First-principles data

Formula & Space group & System & Method & Remark & Result \\
\hline
amorphous InGaZnO4 & - & In atom (neighbours O at 2.02, 2.02, 2.10 and 2.21 Å; H at 2.12 Å; nearest metal Zn at 2.93 Å; 2.12 Å from the defect) at an O vacancy holding two H (charge +1; as two H on metals; the missing O was bonded to 2 In, 1 Ga and 1 Zn; nearest metals In at 2.1 Å, Zn at 2.2 Å, Ga at 2.3 Å, In at 2.7 Å and Zn at 3.1 Å) & r²SCAN & a learned potential made the glass; the structure isn't a minimum in HSE06; this form is never the stable one in HSE06 & net s spin on the atom (in its PAW sphere) -0.005 electrons; net p spin on the atom (in its PAW sphere) -0.002 electrons; net d spin on the atom (in its PAW sphere) 0.006 electrons \\
Al(CH3CH(CH2)CH3)2Cl → Al(CH3CH(CH2)CH3)Cl + CH3CH(CH2)CH3 (all species adsorbed, RhAl(110), Al/Rh termination) & - & - & harmonic transition-state theory on optB88-vdW//rev-vdW-DF2 & the same calculation in rev-vdW-DF2 missed its lab check on barriers & log10 of the backward rate constant in s⁻¹ (300 °C, per site at unit coverages) 7.7; log10 of the reaction probability per collision from the gas (300 °C) 0.0 \\
gas-phase reaction WF6 + H2 → WHF5 + HF & - & - & ωB97M-V//PBE0-D3(BJ) & not checked against measurements & reaction enthalpy at 298 K 152.3 kJ/mol; Gibbs energy of reaction at 298 K and 1 bar 138 kJ/mol; Gibbs energy of reaction at 500 K and 1 bar 130 kJ/mol; Gibbs energy of reaction at 700 K and 1 bar 122 kJ/mol \\
cubic O3Y2 & Ia-3, no. 206 & interstitial boron atom & DD-RSH-CAM & a lower state may be missing; a charge may not be stable; this method missed its lab check on levels & zero phonon line (hole capture at charge +2) 5.07 eV; relaxation energy (hole capture at charge +2) 1.08 eV; mean phonon energy (hole capture at charge +2) 56 meV; lower bound on the Huang Rhys factor (hole capture at charge +2) 19.3; classical barrier to nonradiative capture (hole capture at charge +2) 3.71 eV; emission peak if radiative (hole capture at charge +2) 4.00 eV \\
methylated amorphous SiO2 with 2.8 × 10¹⁴ Si-CH3/cm² and 1.4 × 10¹⁴ OH/cm² (SiOCH model) & - & reaction PhCOOH → C7H5O2* + H* (by O-H scission, opening one of the surface's Si-O bonds; PhCOOH = benzoic acid), cell footprint 1.45 nm² & r2SCAN+rVV10 & this method missed its lab check on barriers; one patch of a glass that a learned potential made; the slab may have a lower form & activation barrier (from the adsorbed state) 1.66 eV; transition-state energy (relative to the separated reactants) 0.76 eV \\
amorphous In-Ga-Zn-O (In:Ga:Zn = 4:1:1) & - & In atom (bonded to 6 O; 3.15 Å from the defect) at interstitial H (charge +1; as a hydroxyl; nearest metals In at 2.5 Å, In at 2.6 Å, In at 2.8 Å, Ga at 3.1 Å and In at 3.1 Å) & r²SCAN & not checked against measurements; a learned potential made the glass; without the cell's charged background, about 0.2 eV higher per unit of positive charge; with the core hole its sign may differ & initial-state In 1s binding-energy shift (relative to its element's mean in the defect-free film) 0.31 eV; initial-state In 1s binding-energy shift (relative to the same atom without the defect) 0.12 eV \\
N2 dissociation (N2* → 2 N*) on Rh(111) with 4.0 preadsorbed NH per nm² & - & 1.01 nm² of surface per periodic cell & optB88-vdW//rev-vdW-DF2 & not checked against measurements & reaction energy (each species adsorbed separately) -0.03 eV \\
the reaction TiCpCl3* → Ti(cyclo[CCHCHCHCH])Cl3* + H* on Si-terminated C54-TiSi2(111) precovered with 8.8 Cl per nm² & - & 1.36 nm² cell & harmonic transition-state theory on RPBE//rev-vdW-DF2 & the surface itself rearranges; the layer rearranges into a lower form than its reference; the barrier may be too high, as the path starts above the reactants' lowest state; counts from the reactant's rearranged layer; the top may be too high, as its layer is in a higher form than the reactant's; the search may have missed a lower arrangement of the layer; may include a further rebuilding of the surface; may be too fast, as any rise to the separated fragments isn't counted; the reactant is unbound in this method, so this means little & log10 of the forward rate constant in s⁻¹ (200 °C) -24.0; log10 of the forward rate constant in s⁻¹ (300 °C) -17.6; log10 of the forward rate constant in s⁻¹ (400 °C) -13.2 \\
(001)-oriented MnP-type NiSi surface ending in a layer of Si and carrying one N adatom per simulation cell & - & (Ni) subsurface layer 0.59 Å below the top layer as cut, in-plane cell area 103 Å² & PBEsol + Boltzmann transport & the same calculation in r2SCAN missed its lab check on pure metals; the bare face reconstructs in this cell & diffuseness 1 - p of electron scattering (share of drift momentum lost, 0 if specular) 0.702; added resistivity times thickness per surface of a thick film (averaged over current directions) 12.18 μΩ cm nm; added resistivity times thickness per surface of a thick film (current along [010]) 17.47 μΩ cm nm; added resistivity times thickness per surface of a thick film (current along [100]) 6.86 μΩ cm nm; diffuse-scattering cross-section per defect 28.9 Å²; rise in resistivity times thickness over the clean surface's, scaled to one defect per nm² 5.02 μΩ cm nm \\
the reaction Ir(EtCp)(CO)2* → Ir(EtCp)(CO)* + CO* on Ir(111) & - & - & rev-vdW-DF2 & this method puts whole depositions too far uphill & reaction energy (each species adsorbed separately) -0.57 eV \\
the gas-phase reaction Ge(NEtMe)4 + H2O → Ge(NEtMe)3(OH) + HNEtMe & - & - & ωB97M(2)//PBE0-D3(BJ) & not checked against measurements & reaction enthalpy at 298 K -18.5 kJ/mol \\
5-layer stack of BN in Ab Bc Ab Bc Cb stacking & - & site letters run upward through the stack, cations lowercase and anions uppercase & r2SCAN+rVV10 & - & lattice constant (fixed at the lone layer's) 2.498 Å \\
(0001)-oriented hexagonal La2O3 with a hydroxylated surface carrying 10.0 OH sites per nm² & - & C atom (in C6H16HfN2; bonded to 2 H, N and C; one of 2 alike) of the adsorbed product of the step O-H* + O-Hf(NEtMe)3* → (O)2Hf(NEtMe)2* + HNEtMe (earlier: Hf(NEtMe)4 binds at O-H and loses NEtMe as HNEtMe), areal coverage of 0.83 per square nanometer & HSE06 ΔSCF on r2SCAN+rVV10 geometries & its lab check passed, but had no case like this; one of several forms of this termination; the surface is metastable, as it has a lower form; the product may have lower forms; a little less sure, as it converged slowly & core-level C 1s binding energy (from the vacuum level of the adsorbate-free surface, calibrated to one measured line) 289.23 eV \\
undercoordinated Si atom with three Si neighbours near the interface of a HfO2/SiO2 stack on Si(001) & - & 0.6 Å into the Si from interface 4, the lower (001) face of Si against SiO2, total charge 0, reaction: Si-F + H2O → Si-OH + HF & RPBE & one path at one site in one model; not checked against measurements & forward barrier 1.25 eV; reverse barrier 0.91 eV; reaction energy (final less initial state) 0.34 eV \\
α-Al2O3 & R-3c, no. 167 & tantalum atom occupying an aluminum lattice site, in the q = +2 charge state & r2SCAN + T-matrix & not checked against measurements; the defect's scattering is probably a little low; a weak resonance can come from the cell's size & resonant phonon-scattering frequency 3.4 THz \\
hydroxylated rutile SnO2(110) with 4.7 terminal OH and 4.7 bridging OH per nm² & - & reaction O-H* + Sn(NMe2)4 → O-Sn(NMe2)3* + HNMe2 (first ligand exchange), cell cross-section 1.29 nm² parallel to the surface & HSE06-D3(BJ)//r2SCAN+rVV10 & r2SCAN+rVV10 missed its lab check on barriers; a barrierless path may exist; other bonds change too; sensitive to the slab's thickness & reverse barrier (from the adsorbed products) 0.83 eV; overall barrier (largest rise from any state to a later one, desorption included) 0.72 eV \\
Cu(111) surface with an adatom & - & reaction Cu(tfac)* → Cu(tfac)(g) (tfac = trifluoroacetylacetonate) at the added Cu atom (originally bonded to 3 Cu), simulation cell with a 1.37 nm² cross-section parallel to the surface & RPBE//r2SCAN+rVV10 & not checked against measurements & desorption energy of the etch product 1.18 eV \\
gas-phase reaction BH3 → BH + H2 & - & - & RPBE//ωB97M-V & the same calculation in ωB97M-V missed its lab check on main-group barriers; the saddle lies below the separated products & activation enthalpy at 298 K (one step) 340.2 kJ/mol \\
CH3CCHC(CH2)O on the Al-terminated (001) surface of θ-phase CuAl2 & - & - & r2SCAN+rVV10//rev-vdW-DF2 & the same calculation in rev-vdW-DF2 missed its lab check & formation energy (against CH4(g), H2O(g) and H2(g)) 4.22 eV \\
Ru self-diffusion along the Σ7 (0001) twist grain boundary in hcp Ru & - & - & RPBE & the same calculation in r2SCAN missed its lab check & migration barrier of the Ru vacancy (along [3-1-20]) 1.48 eV; migration barrier of the Ru vacancy (along [-15-40]) 1.48 eV; migration barrier of the Ru self-interstitial (along [3-1-20]) 0.38 eV; migration barrier of the Ru self-interstitial (along [-15-40]) 0.38 eV \\
polar orthorhombic (Pca2_1) ZrO2, Y on 6.25% of cation sites, Sc on 6.25% of cation sites, compensating O vacancies on 3.12% of O sites & - & unstressed, disorder represented by a single Zr28Y2Sc2O62 quasirandom cell & HSE & not checked against measurements; a more distorted form of the stress-free polar phase is lower & Hill bulk modulus 201 GPa; Hill shear modulus 91 GPa \\
Si(100)-(2×1), with one Cl on each dimer atom versus amorphous SiO2 with 4.1 OH per nm² & - & initial uptake of methylsilane with no inhibitor, precursor at 10 Pa & transition-state theory on r2SCAN+rVV10 (no better than guessing on published processes) & this method missed its lab check on sticking probabilities; first steps on ideal surfaces, not a film's selectivity; one patch of a glass that a learned potential made; the limits are for a further step that takes 1 s or no time; the slab has a lower form; this approach missed its lab check on selectivity; uptake on Cl-terminated Si may be too high & lower limit of log10 of the uptake rate on Cl-terminated Si over that on SiO2 (400 °C) -11.7; lower limit of log10 of the uptake rate on Cl-terminated Si over that on SiO2 (500 °C) -11.9; lower limit of log10 of the uptake rate on Cl-terminated Si over that on SiO2 (600 °C) -12.0; upper limit of log10 of the uptake rate on Cl-terminated Si over that on SiO2 (400 °C) -2.5; upper limit of log10 of the uptake rate on Cl-terminated Si over that on SiO2 (500 °C) -2.1; upper limit of log10 of the uptake rate on Cl-terminated Si over that on SiO2 (600 °C) -1.8 \\
fluorite CaF2 & - & oxygen atom occupying a fluorine lattice site, global-minimum configuration found for each charge state & DD-r2SCAN & not checked against measurements & relaxation volume (charge -1, Fermi level at the valence band top) 5.6 Å³; relaxation volume (charge -1, Fermi level at the conduction band bottom) -5.8 Å³; slope of the formation energy with tensile biaxial strain in the (001) plane (charge -1, Fermi level at the valence band top) -47 meV/%; slope of the formation energy with tensile strain under uniaxial stress along [110] (charge -1, Fermi level at the valence band top) -13 meV/% \\
rock salt NZr & - & nitrogen-vacancy-assisted migration of nitrogen-site carbon, path: the lowest for long-range travel & GGA-PBEsol & a rival form or path lies close; not checked against measurements & migration barrier at a hydrostatic volume change of -1.5% 4.845 eV; migration barrier at a hydrostatic volume change of +1.5% 4.614 eV; migration barrier at -2% biaxial strain in the (001) plane in the most favourable orientation 4.611 eV; migration barrier at +2% biaxial strain in the (001) plane in the most favourable orientation 3.951 eV; migration barrier at -1% strain under uniaxial stress along [100] in the most favourable orientation 4.544 eV; migration barrier at +1% strain under uniaxial stress along [100] in the most favourable orientation 4.560 eV \\